Crystal  Space group  Theory  Result
YAlI  P-3m1  PBEsol  λep⟨(ħω)²⟩ 109 meV²; ω_log 17.1 meV
Y4GeS3  R-3m  PBEsol  λep⟨(ħω)²⟩ 142 meV²; ω_log 17.3 meV; μ₀H_c(0 K) 0 mT
1T-PtSe2  P-3m1  PBEsol  λep⟨(ħω)²⟩ 91 meV²; ω_log 15.7 meV
Pd2CdGa  P4/mmm  PBEsol  λep⟨(ħω)²⟩ 64 meV²; ω_log 10.9 meV
LiSrCu2P2  P-3m1  PBEsol  λep⟨(ħω)²⟩ 152 meV²; ω_log 19.4 meV
RbBa2O  Cmme  PBEsol  λep⟨(ħω)²⟩ 35 meV²; ω_log 6.7 meV
CsCl-type CaPd  Pm-3m  PBEsol  λep⟨(ħω)²⟩ 28 meV²; ω_log 8.9 meV
Sc3GaO  Pm-3m  PBEsol  λep⟨(ħω)²⟩ 276 meV²; ω_log 24.9 meV
Ca2Rh  Fm-3m  PBEsol  λep⟨(ħω)²⟩ 46 meV²; ω_log 9.6 meV
Lu4RuOs  Cmmm  PBEsol  λep⟨(ħω)²⟩ 23 meV²; ω_log 10.3 meV
HfSiTe  P4/nmm  PBEsol  λep⟨(ħω)²⟩ 123 meV²; ω_log 18.5 meV
RhCuH  P4/mmm  PBEsol  λep⟨(ħω)²⟩ 510 meV²; ω_log 17.4 meV
fluorite-type LuH2  Fm-3m  PBEsol  λep⟨(ħω)²⟩ 1324 meV²; ω_log 25.1 meV
ThGa2  I41/amd  PBEsol  λep⟨(ħω)²⟩ 14 meV²; ω_log 12.2 meV
L12 PdCu3  Pm-3m  PBEsol  λep⟨(ħω)²⟩ 47 meV²; ω_log 16.6 meV
La2NCl  R-3m  PBEsol  λep⟨(ħω)²⟩ 77 meV²; ω_log 16.3 meV
Y2PI2  R-3m  PBEsol  λep⟨(ħω)²⟩ 93 meV²; ω_log 17.0 meV
SrPdSi  P2_13  PBEsol  λep⟨(ħω)²⟩ 82 meV²; ω_log 14.8 meV
LiRuIn2  Fm-3m  PBEsol  λep⟨(ħω)²⟩ 83 meV²; ω_log 12.1 meV; μ₀H_c(0 K) 0 mT
Ca3Hg2  P4/mbm  r2SCAN  λep⟨(ħω)²⟩ 37 meV²; r2SCAN logarithmically averaged phonon energy ħω_log 7.0 meV
B1 ThSe  -  PBEsol  λep⟨(ħω)²⟩ 38 meV²; ω_log 6.0 meV
Ti5Al2C2N  R-3m  PBEsol  λep⟨(ħω)²⟩ 387 meV²; ω_log 34.7 meV
L11 PdAg  R-3m  PBEsol  λep⟨(ħω)²⟩ 36 meV²; ω_log 15.1 meV
ThSnPo  I4/mmm  PBEsol  λep⟨(ħω)²⟩ 20 meV²; ω_log 10.9 meV
LaPdP  P6_3/mmc  PBEsol  λep⟨(ħω)²⟩ 65 meV²; ω_log 13.9 meV
CaMg2Au  Cmcm  PBEsol  λep⟨(ħω)²⟩ 80 meV²; ω_log 13.7 meV
TaBeB  P-6m2  PBEsol  λep⟨(ħω)²⟩ 150 meV²; ω_log 30.8 meV
ε-Ti2N  P42/mnm  PBEsol  λep⟨(ħω)²⟩ 537 meV²; ω_log 33.8 meV
MgHfSb  I4/mmm  PBEsol  λep⟨(ħω)²⟩ 57 meV²; ω_log 13.3 meV
Y3InO  Pm-3m  PBEsol  λep⟨(ħω)²⟩ 207 meV²; ω_log 19.0 meV
SrRh6SiSb3  P-6m2  r2SCAN  λep⟨(ħω)²⟩ 81 meV²; r2SCAN logarithmically averaged phonon energy ħω_log 16.6 meV
PtAg  P-6m2  PBEsol  λep⟨(ħω)²⟩ 45 meV²; ω_log 13.7 meV